DFT results

We ran rev-vdW-DF2 on a 5-atom cobalt cluster adsorbed on the α-cristobalite SiO₂(101) surface bearing 2.4 trimethylsiloxy and 2.4 OH groups per nm² (unreacted on the surface) (remark: the same calculation in r2SCAN+rVV10 missed its lab check; may include a change of the surface itself; an atom lies within the surface; rests on an intact structure that is metastable against reacting with the surface; the flat form may be barely stable, or a saddle; the flat form isn't level) and found that its flat-lying to heaped or upright conversion energy is -1.17 eV.
When 5-atom Re cluster on the Ir(111) surface (unreacted on the surface) is calculated with PBEsol (remark: the same calculation in r2SCAN+rVV10 missed its lab check), the flat-lying to heaped or upright conversion energy is 0.52 eV.